1. Ni2In-type BaF2, at 8 GPa: HSE06+BSE median photon energy of the optical transitions 12.24 eV
2. MoRu2Ni in No. 123: LDA min. optical phonon freq. at Γ (imag. as negative) 133.5 1/cm
3. C6H14Fe2N4O4Te2 in No. 2: r2SCAN+rVV10 (remark: doubtful) average electron effective mass 6.96 mₑ
4. ordered Mg0.5Cd1.5TaPd9 in No. 107: PBEsol V/N 15.2 Å³ per atom